Task: estimate the PBEsol result for Ag2Co6CuIrAl6 (I4mm) (remark: doubtful: the cell and its end members may not have kept one structure).
Answer: energy of mixing from AgCo3CuAl3 and AgCo3IrAl3 in the P4mm structure -8.789 meV/atom